Simulation summary

## Ca3Pb on amorphous HfO2
r²SCAN results
remark: a learned potential made the glass; this method failed a lab check: effective work function on HfO₂
metal gate effective work function: 3.182 eV

## HfRh3 in contact with 3C-SiC(110)
r²SCAN results
specific interfacial energy: 1.55 J/m²

## type-B CoSi2(111)/Si(111) interface with Al substituted for Si, impurity sheet density 1.95×10¹⁴ cm⁻²
r²SCAN results
remark: the contact is strongly strained; an idealized interface; this method failed its lab check
energy on the Si site in the third CoSi2 atomic layer relative to the main interface site: 0.24 eV
energy change on moving the impurity from the main interface site to the Si site in the bulk of CoSi2: 0.45 eV

## 1L-TiNBr/1L-MoSeS
r2SCAN+rVV10 results
binding energy Eb: 13.37 meV/Å²
separation between the two sheets: 3.446 Å
dipole-induced potential step at the interface: -0.063 eV

## Na impurity in Au at T = 400 K
r²SCAN results
Gibbs free energy of grain boundary segregation: -0.236 eV
ΔE_seg (deepest site): -0.245 eV
volume change per solute atom: 1.019 Å3

## ErGa3 in contact with Si(001)
r2SCAN with HSE06 band edges results
remark: this method failed its lab check; 4f levels left out
electron Schottky barrier: 0.25 eV
hole Schottky barrier: 0.87 eV

## 1L MoTe2/Sn(101)
r2SCAN+rVV10 with HSE06 band edges results
remark: this method failed a lab check: a barrier's change between two contacts, against spectra
electron Schottky barrier: 0.517 eV
hole Schottky barrier: 0.859 eV

## interface between CoTc and a-HfSiO4
r²SCAN results
remark: a learned potential made the glass
work function of the separated electrode: 4.444 eV
work of separation with slabs frozen at the interface geometry: 1.320 J/m²

## IrF3(10-14)/GaAs(110) junction
r2SCAN+rVV10 with HSE06 band edges results
valence band lineup (IrF3 measured from GaAs): -0.37 eV
conduction band lineup (IrF3 measured from GaAs): 1.56 eV

## interstitial copper at the interface between C49-TiSi2(021) and Si(110), impurity sheet density 1.19×10¹⁴ cm⁻²
HSE06 results
remark: another sort of site lies lower; an idealized interface; the same calculation in r2SCAN failed its lab check
Schottky barrier height for electrons: 0.44 eV
valence-band Schottky barrier: 0.71 eV

## NiSb2 on AlN(000-1)
r²SCAN results
specific interfacial energy: 2.03 J/m²

## TaAl3 in contact with N-terminated diamond(001)
r2SCAN with HSE06 band edges results
remark: this method failed its lab check
electron Schottky barrier: 3.30 eV
hole Schottky barrier: 2.00 eV

## TiN(100)/RbHoS2(10-14) interface
r2SCAN+rVV10 results
remark: this method failed a lab check: work of separation
interfacial work of separation: 0.73 J/m²

## SnTe(100)/MnO(100) interface
r2SCAN+rVV10 results
interfacial work of separation: 0.77 J/m²
shortest film–substrate distance: 3.05 Å
interfacial dipole shift: 0.26 eV

## 1L-MoTe2/1L-BiBrTe
r2SCAN+rVV10 results
binding energy Eb: 14.03 meV/Å²
separation between the two sheets: 3.796 Å
dipole-induced potential step at the interface: -0.033 eV

## ScGe(010)/LaP(100) interface
r2SCAN+rVV10 results
shortest film–substrate distance: 2.69 Å
interfacial dipole shift: -0.53 eV

## Zn0.9375Cd0.0625S0.6875Te0.3125/Zn0.6875Mg0.3125Se on GaAs(110)
HSE06+SOC results
conduction band lineup (Zn0.6875Mg0.3125Se measured from Zn0.9375Cd0.0625S0.6875Te0.3125): 0.110 eV
valence band lineup (Zn0.9375Cd0.0625S0.6875Te0.3125 measured from Zn0.6875Mg0.3125Se): 0.529 eV
calculated bandgap of Zn0.9375Cd0.0625S0.6875Te0.3125: 1.957 eV
calculated bandgap of Zn0.6875Mg0.3125Se: 2.597 eV

## PdTe(0001)/Mg2Sn(111) interface
r2SCAN+rVV10 results
shortest film–substrate distance: 2.48 Å
interfacial dipole shift: 1.72 eV

## RhGa in contact with 4H-SiC(0001)
r²SCAN results
specific interfacial energy: 1.52 J/m²

## Ag(111)/tetragonal MoO2(101) interface
r2SCAN+rVV10 results
interfacial work of separation: 1.33 J/m²
shortest film–substrate distance: 2.46 Å

## NiSi2(110)/W2C(010) interface
r2SCAN+rVV10 results
interfacial work of separation: 3.70 J/m²
shortest film–substrate distance: 2.02 Å
contact potential difference (CPD): -0.11 eV

## AgMg(110) coating on ZrO2(−111) (baddeleyite type)
r2SCAN+rVV10 with HSE06 band edges results
electron Schottky barrier: 1.06 eV

## MgSe0.0625Te0.9375/Hg0.1875Cd0.8125Te on CdSe0.1875Te0.8125(110)
HSE06+SOC results
conduction band lineup (Hg0.1875Cd0.8125Te measured from MgSe0.0625Te0.9375): -1.088 eV
valence band lineup (MgSe0.0625Te0.9375 measured from Hg0.1875Cd0.8125Te): -0.874 eV
calculated bandgap of MgSe0.0625Te0.9375: 2.875 eV
calculated bandgap of Hg0.1875Cd0.8125Te: 0.913 eV

## LaLuO3(111)/AlN(10-10) junction
r2SCAN+rVV10 with HSE06 band edges results
valence band lineup (LaLuO3 measured from AlN): -0.34 eV
conduction band lineup (LaLuO3 measured from AlN): 0.57 eV